{"compound": "Ba2TaO4", "space_group": "I4/mmm", "method": "r²SCAN", "reflectivity at 633 nm [%]": 12, "reflectivity at 650 nm [%]": 18}